Calculated properties

spinel GeCu₂O₄ by GGA-PBEsol (remark: doubtful: it relaxed to a cell whose proportions differ from the given one's by over 8%) => theoretical widest DOS gap near the Fermi level E_F 0.280 eV, theoretical energy separation between the highest filled and lowest empty states 0.000 eV